- a-InGaZnO₄ (cooling rate 270 K/ps), O atom (neighbours Ga at 1.82 Å (which has 3 O), Ga at 1.95 Å (5 O), In at 2.12 Å (5 O); 2.63 Å from the defect) at an O vacancy holding two H (charge 0; as two H on metals; the missing O was bonded to 2 Ga and 1 Zn; nearest metals Zn at 1.8 Å, Ga at 2.0 Å, Ga at 2.2 Å, In at 3.6 Å and Zn at 3.7 Å): r2SCAN meta-GGA (remark: not checked against measurements; a learned potential made the glass; includes a lasting rearrangement of the glass; with the core hole its sign may differ) O 1s BE shift (initial state only) vs. mean O BE of the defect-free film -0.14 eV, O 1s binding energy shift without final-state effects, relative to the same atom in the absence of the defect -1.01 eV
- amorphous In-Ga-Zn-O (In:Ga:Zn = 3:1:2), O atom (bonded to 3 In; 3.11 Å from the defect) at interstitial H (charge -1; as a hydroxyl; nearest metals In at 2.6 Å, In at 2.7 Å, In at 3.0 Å, In at 3.0 Å and In at 3.1 Å): r2SCAN meta-GGA (remark: not checked against measurements; a learned potential made the glass; the structure isn't a minimum in HSE06; it may ionize in a larger cell; metals trap two of the electrons, and in HSE06 such forms are almost never as stable as charge +1; includes a lasting rearrangement of the glass; without the cell's charged background, about 0.2 eV higher per unit of positive charge; with the core hole its sign may differ) O 1s BE shift (initial state only) vs. mean O BE of the defect-free film -0.41 eV, O 1s binding energy shift without final-state effects, relative to the same atom in the absence of the defect 0.11 eV